r2SCAN+U and HSE06 run on Na6MnO4 [P63mc] finished: largest squared electromechanical coupling factor for thickness-shear vibration = 1.6 %, maximum effective transverse piezoelectric coefficient e_31,f = 0.26 C/m², maximum thin-film energy harvesting figure of merit = 0.85 GPa
r2SCAN+rVV10 run on Bi₂Mg₂Ba [P-3m1], at 300 K finished: frequency at which the normalised accumulated lattice thermal conductivity for 100 nm crystallites reaches 50% = 54 cm⁻¹, frequency at which the normalised accumulated lattice thermal conductivity for 100 nm crystallites reaches 90% = 77 cm⁻¹
r2SCAN run on Mg2TeSe [Cm] finished: NLO coefficient d_powder = 5.22 pm/V, largest nonlinear optical coefficient d with fundamental and second harmonic polarised in the same direction = 7.17 pm/V, nonlinear optical Miller delta δ_M = 0.105 pm/V
r2SCAN+rVV10 run on GaIn₇P₈ [F-43m] finished: mean linear CTE at 300 K = 4.6 ×10⁻⁶ K⁻¹, average linear thermal expansion coefficient between 300 and 1000 K = 5.3 ×10⁻⁶ K⁻¹, fully quasi-harmonic thermal expansion coefficient at 300 K = 4.7 ×10⁻⁶ K⁻¹, mean Gruneisen coefficient γ(300 K) = 0.66, thermal pressure slope α_V·K_T at 300 K = 0.99 MPa/K, relative volume increase due to zero-point motion = 0.40 % of volume
HSE06 with spin–orbit coupling run on Fe2P-type BaI₂, electron transport finished: 900 K Seebeck coefficient when doped to 1e+18 carriers per cubic centimeter = -553 μV/K, 900 K Seebeck coefficient when doped to 1e+19 carriers per cubic centimeter = -356 μV/K, 900 K Seebeck coefficient when doped to 1e+20 carriers per cubic centimeter = -171 μV/K
r2SCAN run on Y₁₃La₃O₂₄ [P1] (remark: without LO-TO splitting) finished: highest phonon wavenumber at q = 0 (without LO–TO splitting) = 580 cm⁻¹
HSE06 run on Ta₂Ba₂O₇ [C2/m] finished: ion-clamped dielectric constant = 2.88, n = 1.70, double refraction = 0.023, sub-bandgap reflectance = 0.067, electronic polarizability = 20.7 Å³ per formula unit
HSE06 run on Cu₃O₅B [P2₁/c] finished: ion-clamped dielectric constant = 6.68, n = 2.59, double refraction = 1.329, sub-bandgap reflectance = 0.196, electronic polarizability = 14.0 Å³ per formula unit
r2SCAN run on Mo₃Bi₁₀O₂₄ [C2] (remark: without LO-TO splitting) finished: highest phonon wavenumber at q = 0 (without LO–TO splitting) = 906 cm⁻¹
HSE06 with spin–orbit coupling run on PdCs₂F₆ [Fm-3m], electron transport finished: maximum PF/τ at 300 K = 12 ×10¹⁰ W/(m K² s), maximum PF/τ at 600 K = 13 ×10¹⁰ W/(m K² s), maximum PF/τ at 900 K = 11 ×10¹⁰ W/(m K² s)
r2SCAN with spin–orbit coupling run on delafossite CuAlO2 [R-3m], electrons finished: 900 K Seebeck coefficient when doped to 1e+18 carriers per cubic centimeter = -634 μV/K, 900 K Seebeck coefficient when doped to 1e+19 carriers per cubic centimeter = -437 μV/K, 900 K Seebeck coefficient when doped to 1e+20 carriers per cubic centimeter = -247 μV/K, 900 K Seebeck coefficient when doped to 1e+21 carriers per cubic centimeter = -118 μV/K
HSE06 with spin–orbit coupling run on SnCa₂Te₃ [Immm] finished: intrinsic carrier concentration at 900 K = 1.4e+16 cm^-3
r2SCAN run on orthorhombic Fe₂CuS₃, at 300 K finished: median mean free path of heat-carrying phonons = 110 nm, median velocity of the phonons responsible for heat conduction = 2.3 km/s, median τ_ph (heat carriers) = 41 ps
r2SCAN+U run on CsFeO2 [Fd-3m] finished: E_hull = 23 meV per atom, ρ = 4.71 g/cc
r2SCAN run on AlSeO₄F [C2/c], at 600 K finished: frequency at which the normalised accumulated lattice thermal conductivity for 100 nm crystallites reaches 50% = 107 cm⁻¹, frequency at which the normalised accumulated lattice thermal conductivity for 100 nm crystallites reaches 90% = 403 cm⁻¹
r2SCAN run on In₄AsP₃ [Amm2] finished: one-dimensional root-mean-square displacement of phosphorus at 0 K = 4.9 pm, one-dimensional root-mean-square displacement of phosphorus at 300 K = 9.5 pm, one-dimensional root-mean-square displacement of arsenic at 0 K = 4.2 pm, one-dimensional root-mean-square displacement of arsenic at 300 K = 9.8 pm, one-dimensional root-mean-square displacement of indium at 0 K = 4.1 pm, one-dimensional root-mean-square displacement of indium at 300 K = 10.3 pm